Computed values

Sr2Zn3SnGe4 [P-4m2], neutral Sr-on-Zn antisite (4-fold site), 30-atom cell, from the pure elements; PBEsol; formation energy E_f 0.1 eV
Hf6GeAs2 [P31m], neutral O interstitial, 27-atom cell, from the pure elements; mBEEF (remark: doubtful: it includes the strain energy of another functional's geometry); formation energy E_f -4.1 eV